DFT results

r2SCAN predicts that SnPd6Hf in P4/mmm, tetragonal has a wavelength (dip in reflectance) of 610 nm and a reflectance (dip in reflectance) of 56 %.
r2SCAN gives CuYO3 in P63cm, hexagonal a wavelength (dip in reflectance) of 450 nm and a reflectance (dip in reflectance) of 11 %.
r2SCAN gives Ca2PdAl6 in P-3m1 a wavelength (dip in reflectance) of 530 nm and a reflectance (dip in reflectance) of 58 %.
r2SCAN predicts that ordered Ba0.5Ca0.5MgIn2 in R-3m, rhombohedral has a wavelength (dip in reflectance) of 690 nm and a reflectance (dip in reflectance) of 63 %.
r2SCAN predicts that Ag2PSe4 in Cmcm, orthorhombic has a wavelength (dip in reflectance) of 730 nm and a reflectance (dip in reflectance) of 15 %.
r2SCAN predicts that ScPd2Al in P63/mmc has a wavelength (dip in reflectance) of 560 nm and a reflectance (dip in reflectance) of 34 %.
r2SCAN gives In2Mg6Ba in P4/mmm, tetragonal a wavelength (dip in reflectance) of 480 nm and a reflectance (dip in reflectance) of 66 %.
r2SCAN gives Ga2Au2MgY in P-3m1, trigonal a wavelength (dip in reflectance) of 560 nm and a reflectance (dip in reflectance) of 38 %.
r2SCAN predicts that InZnFe6N2 in R-3m, rhombohedral has a wavelength (dip in reflectance) of 400 nm and a reflectance (dip in reflectance) of 42 %.
r2SCAN gives Sc4AuN3 in P63/mmc, hexagonal a wavelength (dip in reflectance) of 470 nm and a reflectance (dip in reflectance) of 17 %.
r2SCAN gives CdRuY4 in F-43m, cubic a wavelength (dip in reflectance) of 680 nm and a reflectance (dip in reflectance) of 49 %.
r2SCAN gives Zn5Nb in Cmmm, orthorhombic a wavelength (dip in reflectance) of 420 nm and a reflectance (dip in reflectance) of 46 %.